* ordered Ga₀.₈₇₅Al₀.₁₂₅As (F-43m), Zr_Ga defect, ordered alloy, 24g, As×4 at 2.46 Å on average: DD-RSH-CAM nearest-neighbor Zr-As distance (charge state +1) 2.58 Å, Δr(Zr) from the lattice site, q = +1 0.12 Å